{"formula": "IrNiF₆", "sg": "P3̄1c", "xc": "r²SCAN+U", "abs(C_Q) for Ir [MHz]": 871, "highest-frequency Ir NQR line [MHz]": 436}
{"formula": "AuNa₂P", "sg": "Cmcm", "xc": "r2SCAN", "abs(C_Q) for Au [MHz]": 709, "highest-frequency Au NQR line [MHz]": 363}
{"formula": "In₂Au₂Ba", "sg": "I4/mmm", "xc": "r2SCAN", "abs(C_Q) for Au [MHz]": 118, "highest-frequency Au NQR line [MHz]": 58.8}
{"formula": "In₃Au₂Sc₃", "sg": "P6̄2m", "xc": "r2SCAN", "abs(C_Q) for Au [MHz]": 97.5, "highest-frequency Au NQR line [MHz]": 48.8}
{"formula": "ZnIr₂Sr₂", "sg": "Immm", "xc": "r2SCAN", "abs(C_Q) for Ir [MHz]": 369, "highest-frequency Ir NQR line [MHz]": 202}
{"formula": "NaMg4Os2H13", "sg": "P63/mmc", "xc": "r2SCAN", "abs(C_Q) for Os [MHz]": 34.7, "highest-frequency Os NQR line [MHz]": 17.4}
{"formula": "AuCsSe", "sg": "Cmcm", "xc": "r²SCAN+rVV10", "abs(C_Q) for Au [MHz]": 660, "highest-frequency Au NQR line [MHz]": 331}
{"formula": "InAu₂La₈", "sg": "C2/m", "xc": "r2SCAN", "abs(C_Q) for In [MHz]": 15.5, "highest-frequency In NQR line [MHz]": 2.56}
{"formula": "C₁₄H₂₄AuKN₂O₆S₂", "sg": "P1̄", "xc": "r²SCAN+rVV10", "abs(C_Q) for Au [MHz]": 716, "highest-frequency Au NQR line [MHz]": 366}
{"formula": "Al₂Ir₂Ca", "sg": "P4/mbm", "xc": "r2SCAN", "abs(C_Q) for Ir [MHz]": 713, "highest-frequency Ir NQR line [MHz]": 363}
{"formula": "Rb2Hg2ThI6", "sg": "C2/m", "xc": "r²SCAN+rVV10", "abs(C_Q) for Hg [MHz]": 43.1, "highest-frequency Hg NQR line [MHz]": 22.2}
{"formula": "TaIrGa", "sg": "P-6m2", "xc": "r2SCAN", "abs(C_Q) for Ir [MHz]": 227, "highest-frequency Ir NQR line [MHz]": 113}
{"formula": "Au₂Pd₆Hf", "sg": "P4₂/mnm", "xc": "r2SCAN", "abs(C_Q) for Au [MHz]": 138, "highest-frequency Au NQR line [MHz]": 69.0}
{"formula": "orthorhombic MnBiO₃", "xc": "r²SCAN+U", "abs(C_Q) for Mn [MHz]": 7.34, "highest-frequency Mn NQR line [MHz]": 2.05}
{"formula": "Ti4IrBi2", "sg": "I4/mcm", "xc": "r2SCAN", "abs(C_Q) for Ir [MHz]": 214, "highest-frequency Ir NQR line [MHz]": 108, "Bi quadrupolar asymmetry parameter η_Q": 0.31}
{"formula": "Ga₂HgBaCl₈", "sg": "R3̄", "xc": "r²SCAN+rVV10", "abs(C_Q) for Hg [MHz]": 6.72, "highest-frequency Hg NQR line [MHz]": 3.36}
{"formula": "IrCuTe₄", "sg": "C2/m", "xc": "r²SCAN+rVV10", "abs(C_Q) for Ir [MHz]": 137, "highest-frequency Ir NQR line [MHz]": 68.5}
{"formula": "Ga₃AuLa₃Ge₂", "sg": "P6̄2m", "xc": "r2SCAN", "abs(C_Q) for Au [MHz]": 88.3, "highest-frequency Au NQR line [MHz]": 44.2}
{"formula": "AuIrBa₂", "sg": "P2₁/m", "xc": "r2SCAN", "abs(C_Q) for Au [MHz]": 207, "highest-frequency Au NQR line [MHz]": 106}
{"formula": "ScIr2Ga", "sg": "P4/mmm", "xc": "r2SCAN", "abs(C_Q) for Ir [MHz]": 385, "highest-frequency Ir NQR line [MHz]": 196}
{"formula": "K₂HgPt(CN)₆·2H₂O", "sg": "P2₁/c", "xc": "r²SCAN+rVV10", "abs(C_Q) for Hg [MHz]": 897, "highest-frequency Hg NQR line [MHz]": 451}
{"formula": "Al₆AuBa₂Si₄", "sg": "R3̄m", "xc": "r2SCAN", "abs(C_Q) for Au [MHz]": 78.3, "highest-frequency Au NQR line [MHz]": 39.2}
{"formula": "Ti2AuSn", "sg": "P4/mmm", "xc": "r2SCAN", "abs(C_Q) for Au [MHz]": 380, "highest-frequency Au NQR line [MHz]": 190}
{"formula": "Ir₂Rh₆Cr", "sg": "C2/m", "xc": "r2SCAN", "abs(C_Q) for Ir [MHz]": 38.9, "highest-frequency Ir NQR line [MHz]": 21.0}